Computed values

* Si, N–As complex (N_Si–As_Si), charge 0, C3v symmetry: RPBE at r²SCAN's lattice mean distance from N to 3 Si neighbours (for the defect's N, 64-site cell, one k-point) 1.848 Å